{"formula": "BeHg₃Te₄", "sg": "P3m1", "xc": "PBEsol", "remark": "without LO-TO splitting", "top optical phonon [cm⁻¹]": 448}